First-principles data

| Formula | Symmetry | Case | Functional | Result |
|---|---|---|---|---|
| B4CO4 | I-4 | N_O | the study of a defect (r2SCAN, against HSE06's band edges) | defect's formation energy in mid-gap, under the growth that favours it 1.11 eV |
| MgPb | P4/mmm | - | DFT-r2SCAN | magnetic moment 0.00 μB/atom |